{"formula": "tetragonal (P42/nmc) phase of HfO2 doped with In on 18.8% of cation sites, with 4.69% of the O sites vacant for charge compensation", "case": "fully relaxed, single Hf26In6O61 SQS", "xc": "r2SCAN+rVV10", "remark": "the tetragonal cell is distorted, and is tetragonal only on average", "density [g/cm³]": 9.890, "effective polar phonon frequency [cm-1]": 277}
{"formula": "interstitial O in amorphous InGaZnO4", "case": "at a site where it rests at charge 0 as a peroxide ion, with O bonded to Ga at 1.95 Å, Ga at 2.16 Å, and O bonded to Zn at 1.99 Å, Ga at 2.03 Å", "xc": "r2SCAN", "remark": "a learned potential made the glass; not checked against measurements, and a related check on crystals missed; the RPA puts such levels lower in energy; one site in one model; includes a lasting rearrangement of the glass", "transition level below conduction band (0/-2) [eV]": 0.42}
{"formula": "CHCCHCCCHCHO(ads) → CHCCHCCCHCO(ads) + H(ads) on the Ru(10-11) surface", "xc": "RPBE//rev-vdW-DF2", "activation barrier from the adsorbed reactant [eV]": 0.15, "energy of the transition state relative to the gas-phase reactant [eV]": -5.14}
{"formula": "HfAs2", "sg": "Pnma", "case": "r2SCAN structure, axes b < a < c", "xc": "LAK", "ballistic conductance per area (across the (001) plane) [×10¹⁵ S/m²]": 0.0519, "ballistic conductance per area (across the (100) plane) [×10¹⁵ S/m²]": 0.0949, "ballistic conductance per area (across the (010) plane) [×10¹⁵ S/m²]": 0.0708, "ballistic conductance per area (across the (110) plane) [×10¹⁵ S/m²]": 0.0799, "ballistic conductance per area (across the (101) plane) [×10¹⁵ S/m²]": 0.0836, "ballistic conductance per area (across the (011) plane) [×10¹⁵ S/m²]": 0.0698}
{"formula": "surface reaction Co(CH3NC(CH3)NCH2)(ads) → Co(ads) + CH3NC(CH3)NCH2(ads) on CoAl(110), Al/Co-terminated", "xc": "RPBE//rev-vdW-DF2", "remark": "the program warned about an electronic state", "activation barrier from the adsorbed reactant [eV]": 0.91}
{"formula": "4H-SiC", "sg": "P63mc", "case": "interstitial Rh, net spin 1 μB at charge 0 and 0 μB at charge -1", "xc": "HISS", "remark": "such values missed their lab check", "relaxation energy (charge 0, from the geometry of charge -1) [eV]": 0.83, "Huang Rhys factor (charge 0, from the geometry of charge -1)": 29, "effective phonon energy (charge 0, along the 0/-1 configuration coordinate) [meV]": 26, "relaxation energy (charge -1, from the geometry of charge 0) [eV]": 0.68, "Huang Rhys factor (charge -1, from the geometry of charge 0)": 19, "effective phonon energy (charge -1, along the 0/-1 configuration coordinate) [meV]": 32}
{"formula": "the reaction Ir(Me-amd)(CO)2* → Ir(CH3NC(CH2)NCH3)(CO)2* + H* on Si-terminated IrSi(011) (axes b < a < c)", "case": "Me-amd: N,N'-dimethylacetamidinate", "xc": "optB88-vdW//rev-vdW-DF2", "remark": "this method puts whole depositions too far uphill", "reaction energy (each species adsorbed separately) [eV]": 0.20}
{"formula": "third transition state in the aqueous cleavage of the Si-F bond of Si(OH)2F-F by water", "case": "3 further explicit waters, in pure water, associative path; at this point: Si-F breaks and 2 H transfers", "xc": "ωB97M-V/SMD//B3LYP-D4", "Si-F Wiberg bond order (bond to the leaving group)": 0.18, "intrinsic atomic orbital charge on the central Si [e]": 1.98, "intrinsic atomic orbital charge on the leaving F [e]": -0.64}